Simulation summary

Formula & Symmetry & Case & Theory & Remark & Result \\
\hline
rutile-phase TiO$_{2}$ with 1 substitutional Ge on the Ti sublattice per 8-formula-unit supercell & - & (101)-oriented film fully strained on IrO$_{2}$, P$\bar{1}$ symmetry, axes of the ideal rutile cell & PBEsol on r2SCAN+rVV10 geometries & this method missed its lab check & optical permittivity along a 7.04; optical permittivity along b 6.83; optical permittivity along c 8.21 \\
gas-phase dissociative ionization e⁻ + BF3(py) → BF3⁺ + pyridine + 2 e⁻ & - & py: pyridine & B2GP-PLYP-D3(BJ)//ωB97X-D3(BJ) & not checked against measurements & thermochemical threshold energy at 0 K 16.44 eV \\
β-Ga$_{2}$O$_{3}$ & - & substitutional magnesium on the gallium site, charge 0, spin 1/2, on the Ga site with 6 O at a mean 2.00 Å, about C1 symmetry, nucleus: O with 3 Ga at 1.85 to 1.93 Å, 2.78 Å from the atom with the most spin & HSE06 hybrid DFT & - & net p spin on the atom (in its PAW sphere) 0.025 electrons \\
amorphous In-Ga-Zn-O (In:Ga:Zn = 4:1:1) & - & Ga atom (bonded to 5 O at 1.86 to 2.13 Å) (the lower in coupling of 2 such), quenched sample no. 4, free of defects & LAK on r2SCAN geometries & such values missed their lab check; a learned potential made the glass & quadrupole coupling C_Q of ⁷¹Ga 6.3 MHz \\
gaseous AlMe(OMe)2 & - & name: dimethoxo(methyl)aluminium & binary-encounter-Bethe (BEB) theory on Hartree-Fock orbitals with an ωB97M-V threshold & not checked against measurements & electron-impact ionization rate coefficient (Maxwellian electrons, kT = 2 eV) 2.6e-16 m³/s; electron-impact ionization rate coefficient (Maxwellian electrons, kT = 3 eV) 2.3e-15 m³/s; electron-impact ionization rate coefficient (Maxwellian electrons, kT = 5 eV) 1.6e-14 m³/s; electron-impact ionization rate coefficient (Maxwellian electrons, kT = 10 eV) 9.1e-14 m³/s \\
MnP-type NiSi & Pnma & Be on Ni's site & r2SCAN meta-GGA & not checked against measurements & lowest principal value of the elastic dipole (positive if it expands the crystal) -1.4 eV; middle principal value of the elastic dipole (positive if it expands the crystal) 0.3 eV; highest principal value of the elastic dipole (positive if it expands the crystal) 2.3 eV \\
polar orthorhombic (Pca21) HfO2 with Ba on 3.12% of the cation sites and compensating vacancies on 1.56% of the O sites & - & (111) film at -2% biaxial strain, one quasi-random Hf31BaO63 cell, lowest unconstrained path found for polarization reversal in 32 formula units & HSE06 on r2SCAN+rVV10 geometries & not checked against measurements & switching barrier 26.6 meV per formula unit \\
beta-Si$_{3}$N$_{4}$ & - & antisite nitrogen on the silicon sublattice, charge +2, spin 1/2, about Cs symmetry, nucleus: Si with 4 N at 1.73 to 1.76 Å, 3.34 Å from the atom with the most spin, mean of 2 alike & r2SCAN on HSE06 geometries & - & net spin on the atom (in its Voronoi cell) 0.000 electrons \\
SiO$_{2}$(101) (α-cristobalite, 4.9 single silanols/nm²) & - & band of the antisymmetric N-C stretch of CH3 bonded to N (mixed with the rock of CH3 bonded to C; rock of CH3 bonded to N; one mode per cell) at the reacting site after the step O-H* + Mo(NtBu)2(NMe2)2 → O-Mo(NtBu)2(NMe2)* + HNMe2, 1.6 nm² supercell & rev-vdW-DF2 & such values missed their lab check in r2SCAN+rVV10; the product may have lower forms & harmonic wavenumber 1150 cm-1 \\
amorphous InGaZnO$_{4}$ quenched at 270 K/ps & - & O atom (bonded to 2 In and 2 Zn; 3.97 Å from the defect) at interstitial H (charge -1; as a hydroxyl; nearest metals Ga at 2.4 Å, In at 2.5 Å, Zn at 2.6 Å, In at 2.7 Å and Zn at 2.7 Å) & r2SCAN meta-GGA & such values missed their lab check; a learned potential made the glass; it may ionize in a larger cell; metals trap two of the electrons, and in HSE06 such forms are almost never as stable as charge +1; includes a lasting rearrangement of the glass & quadrupole coupling C_Q of ¹⁷O 2.57 MHz; field-gradient asymmetry η 0.58 \\
the gas-phase dissociative electron attachment e⁻ + HfF4(OMe2) → HfF4⁻ + Me2O & - & - & r2SCAN-D4//ωB97X-D3(BJ) & not checked against measurements & thermochemical threshold energy at 0 K 0.46 eV \\
δ-ZnCl2(100) & - & reaction Zn(C2H5)* + Cl* → Zn vacancy + ZnCl(C2H5)(g) at a top Zn atom (originally bonded to 4 Cl), 1.82 nm² cell & HSE06-D3(BJ)//r2SCAN+rVV10 & not checked against measurements & desorption energy of the etch product 1.85 eV \\